{"formula": "Pb2SiO4", "sg": "C2/c", "xc": "r²SCAN", "calculated least direct gap with spin-orbit coupling [eV]": 2.99}
{"formula": "W6Mn7", "sg": "R-3m, No. 166", "xc": "r²SCAN", "calculated band gap with spin-orbit coupling [eV]": 0.00}
{"formula": "Y11Ni4In9", "sg": "Cmmm, No. 65", "xc": "r²SCAN", "remark": "metallic, and in good metals electrons carry most of the heat", "bulk over shear modulus": 1.89, "longitudinal sound speed [km/s]": 4.27, "transverse sound speed [km/s]": 2.38, "mean sound speed [km/s]": 2.64, "Debye temperature [K]": 274, "minimum lattice thermal conductivity [W/(m K)]": 0.61}
{"formula": "Er6CoTe2", "sg": "Amm2, No. 38", "xc": "r2SCAN+rVV10", "states at the Fermi level per eV per atom of its element (Er 5d)": 0.98, "states at the Fermi level per eV per atom of its element (Co 3d)": 0.73, "states at the Fermi level per eV per atom of its element (Te 5s)": 0.009, "states at the Fermi level per eV per atom of its element (Te 5p)": 0.054}
{"formula": "MoRh3Ga2", "sg": "P4/mmm", "xc": "r²SCAN", "plasma frequency [eV]": 4.64, "rms Fermi velocity [×10⁵ m/s]": 4.72, "resistivity times mean free path [×10⁻¹⁶ Ω m²]": 13.9, "lowest plasma frequency [eV]": 4.22, "highest plasma frequency [eV]": 4.83, "resistivity times mean free path along best axis [×10⁻¹⁶ Ω m²]": 13.3}
{"formula": "NbCd3", "sg": "Pm-3m", "xc": "r²SCAN", "plasma frequency [eV]": 3.94, "rms Fermi velocity [×10⁵ m/s]": 5.44, "resistivity times mean free path [×10⁻¹⁶ Ω m²]": 18.3}
{"formula": "Zr3GaO", "sg": "Cmcm, No. 63", "xc": "r²SCAN", "mean Bader basin volume (Zr) [Å³]": 16.8, "mean Bader basin volume (Ga) [Å³]": 23.7, "mean Bader basin volume (O) [Å³]": 10.8}
{"formula": "C13H8Br3NO", "sg": "P-1, No. 2", "xc": "r2SCAN+rVV10", "volume [Å³/atom]": 12.1}
{"formula": "C10H14Cl6N4Sn", "sg": "P-1, No. 2", "xc": "r2SCAN+rVV10", "electrons per atom (filled shells, Sn 5s)": 1.1, "band centre from the valence band top (filled shells, Sn 5s) [eV]": -8.37, "electrons per atom (filled shells, Sn 5p)": 1.1, "band centre from the valence band top (filled shells, Sn 5p) [eV]": -3.65, "electrons per atom (filled shells, C 2p)": 2.8, "band centre from the valence band top (filled shells, C 2p) [eV]": -5.07}
{"formula": "La4YS7", "sg": "Cm, No. 8", "xc": "r2SCAN+rVV10", "states at the Fermi level per eV per atom of its element (La 5d)": 0.27, "states at the Fermi level per eV per atom of its element (La 4f)": 0.046, "states at the Fermi level per eV per atom of its element (Y 4d)": 0.25, "states at the Fermi level per eV per atom of its element (S 3p)": 0.016}
{"formula": "Y2Ir2Zn", "sg": "Immm, No. 71", "xc": "r²SCAN", "nearest neighbours (Ir–Zn) [Å]": 2.59, "nearest neighbours (Y–Ir) [Å]": 2.92}
{"formula": "Cu2SeS", "sg": "P-4m2, No. 115", "xc": "r²SCAN", "interband ε2 (3 eV)": 2.1, "interband ε2 (5 eV)": 1.3}